DFT results

## reaction Ir(acac)(CO)2* → Ir(CO)2* + acac* on Al/Ir-terminated IrAl(110), acac: acetylacetonate
harmonic transition-state theory on rev-vdW-DF2 results
remark: this method missed its lab check on barriers; DFT didn't follow the whole path
base-10 logarithm of the forward reaction rate constant in s⁻¹ at 200 °C: 1.7
base-10 logarithm of the forward reaction rate constant in s⁻¹ at 300 °C: 3.4
base-10 logarithm of the forward reaction rate constant in s⁻¹ at 400 °C: 4.6
log10(k<sub>rev</sub>/s⁻¹) at 300 °C, per site at unit coverages: -1.2
common logarithm of the reaction probability per molecule striking the surface from the gas at 300 °C: 0.0

## Si(100)-(2×1), with one F on each dimer atom, etch step (*Si)2CF2 + F2(g) → (*Si)CF3 + *SiF (F2 breaking the C-Si back bond; once the site has reacted with 1 F2; C in place of the reacting Si atom), 1.18 nm² cell
RPBE//r2SCAN+rVV10 results
remark: not checked against measurements
ΔE (separated reactants → product): -4.81 eV
ΔE<sub>rxn</sub> (separated reactants → product, best site found): -5.41 eV

## gaseous Ru(CO)3(thf), name: tricarbonyl(tetrahydrofuran)ruthenium
binary-encounter-Bethe (BEB) theory on Hartree-Fock orbitals with an ωB97M-V threshold results
remark: not checked against measurements; Hartree-Fock's electronic state may differ from DFT's
total ionisation cross section σ<sub>ion</sub> for 50 eV electrons: 21.8 Å²
total ionisation cross section σ<sub>ion</sub> for 70 eV electrons: 24.0 Å²
total ionisation cross section σ<sub>ion</sub> for 100 eV electrons: 24.2 Å²
total ionisation cross section σ<sub>ion</sub> for 200 eV electrons: 20.2 Å²
total ionisation cross section σ<sub>ion</sub> for 500 eV electrons: 12.4 Å²
total ionisation cross section σ<sub>ion</sub> for 1000 eV electrons: 7.62 Å²

## clean GaAs(111)A-2×2, reaction SiH4(g) → SiH3* + H* (dissociative adsorption; SiH3 goes to the As atom and H to the Ga atom) at two bonded surface atoms (bare Ga and bare As), 1.66 nm² cell
transition-state theory on r2SCAN+rVV10 results
remark: this method missed its lab check on barriers; a higher saddle may lie on the way
log10 of the number of barrier crossings per second per free site from the gas at 1 Torr, 400 °C: -3.6
log10 of the number of barrier crossings per second per free site from the gas at 1 Torr, 550 °C: -2.5
log10 of the number of barrier crossings per second per free site from the gas at 1 Torr, 700 °C: -1.7
log10 of the rate constant in s⁻¹ from the adsorbed state at 400 °C: 3.8

## low-density a-InGaZnO<sub>4</sub> (ρ = 5.53 g/cm³), O atom (bonded to 2 Ga and 1 Zn; 3.09 Å from the defect) at an O vacancy holding one H (charge -1; as H on metal; the missing O was bonded to 1 In, 1 Ga and 2 Zn; nearest metals Ga at 1.9 Å, Zn at 2.0 Å, In at 2.2 Å, Zn at 2.7 Å and Ga at 3.5 Å)
HSE06 on r2SCAN geometries results
remark: such values missed their lab check; a learned potential made the glass; it may ionize in a larger cell; metals trap two of the electrons, and in HSE06 such forms are almost never as stable as charge +1
C_Q (e²qQ/h) of ¹⁷O: 5.26 MHz

## tantalum heminitride (P-31m), Mo interstitial migration
RPBE on r2SCAN geometries results
remark: not checked against measurements; a lower, disordered structure isn't counted
E<sub>m</sub> in the (001) plane: 0.73 eV
barrier to long-range 3D migration: 0.87 eV
transition-state solution energy of Mo, highest saddle, vs. elemental bulk Mo: 8.81 eV

## gas-phase reaction Ta(NEtMe)5 → Ta(NHMe)(NEtMe)4 + C2H4
transition-state theory on ωB97M-V//PBE0-D3(BJ) results
remark: not checked against measurements
log10 of the high-pressure-limit rate constant in s⁻¹ at 200 °C: -16.6
log10 of the high-pressure-limit rate constant in s⁻¹ at 300 °C: -11.4
log10 of the high-pressure-limit rate constant in s⁻¹ at 400 °C: -7.7

## first intermediate in the aqueous cleavage of the Si-N bond of Si(NHSiH3)2F-NHSiH3 (a cluster model of silicon nitride) by HO2⁻ (keeping its O-O bond), 3 further explicit waters, etchant at 1 mol/L, associative path; at this point: adduct
ωB97M-V/SMD//B3LYP-D4 results
Si–N(leaving group) Wiberg bond index: 0.68
IAO partial charge of the central Si: 1.76 e
IAO charge on the leaving N: -1.16 e
WBI(Si–O, new bond): 0.50

## Al(C<sub>2</sub>H<sub>5</sub>)<sub>3</sub>I* → Al(C<sub>2</sub>H<sub>5</sub>)<sub>3</sub>* + I* on the Al-terminated Al<sub>3</sub>Ta(110) surface
rev-vdW-DF2 results
remark: this method missed its lab check; only an estimate, as no saddle converged
intrinsic activation energy of the surface step, from the adsorbed reactant: 0.32 eV

## gaseous butylamine (BuNH2), N atom (bonded to 2 H and C), isolated gas-phase molecule
r2SCAN on r2SCAN+rVV10 geometries results
N Bader charge (ground state): -1.18 e
final-state Bader charge of N, including the core-hole charge: -1.16 e

## monoclinic hafnium dioxide, As interstitial migration, path: the lowest for long-range travel along one line, charge +3
HSE results
remark: not checked against measurements
diffusion barrier: 3.40 eV
ΔV<sub>m</sub> (> 0 if the migration barrier rises under compression): 4.2 Å³
∂E<sub>m</sub>/∂ε<sub>biax</sub> in the (001) plane, tensile strain positive: -58 meV/%
strain derivative of the migration barrier for uniaxial stress along [100] (tensile strain positive): -6 meV/%

## aluminium arsenide, Se at the As position, defects of charge +1 at 1 × 10²⁰ cm⁻³, no scattering by free electrons or holes
HSE06 (partly with r2SCAN force constants) + T-matrix and Boltzmann transport results
remark: the same calculation in r2SCAN missed its lab check on dopants that give free carriers; the defect's scattering is probably a little low; the change in the bonds probably reaches beyond the atoms calculated
κ<sub>ph</sub> at T = 200 K: 142 W/m·K
κ<sub>ph</sub> at T = 400 K: 62.6 W/m·K
κ<sub>ph</sub> at T = 600 K: 38.3 W/m·K

## reaction WCp2* + O* → W(Cp)* + cyclo[CH(O)CHCHCHCH]* on W(110)
r2SCAN+rVV10//rev-vdW-DF2 results
remark: this method puts whole depositions too far uphill
energy change of the surface reaction, each species adsorbed on its own: 1.66 eV

## gaseous SbEt
ωB97M-V//PBE0-D3(BJ) results
multiplicity of the most stable spin state: 3

## fcc Cu Σ9 (114)[1-10] symmetrical tilt grain boundary containing S, substituted for Cu, areal solute concentration 3.69 atoms/nm²
r2SCAN + Landauer transport results
remark: this method missed its lab check on pure metals' clean boundaries; a lower structure may exist; may not be converged
ΔRA relative to the clean boundary: 0.342 fΩ m²
RA: 0.460 fΩ m²
mean electron reflection probability: 34.2 %
specific Landauer conductance (per unit area): 0.7444 ×10¹⁵ S/m²

## (101) surface of α-cristobalite SiO<sub>2</sub> with a single-silanol density of 4.9 nm⁻², C atom (in C4H10AlO; bonded to 3 H and Al) of the adsorbed product of the step O-H* + AlMe2(OiPr) → O-AlMe(OiPr)* + CH4, at a coverage of 0.61/nm²
r2SCAN ΔSCF on r2SCAN+rVV10 geometries results
remark: not checked against measurements; the product may have lower forms
shift in C 1s binding energy from that of C bonded to 3 H and Al in dimethylaluminum isopropoxide (DMAI) vapor: -0.50 eV
initial-state part of the C 1s shift (relative to C bonded to 3 H and Al in gaseous AlMe2(OiPr)): 0.02 eV
final-state (screening) part of the C 1s shift (relative to C bonded to 3 H and Al in gaseous AlMe2(OiPr)): -0.52 eV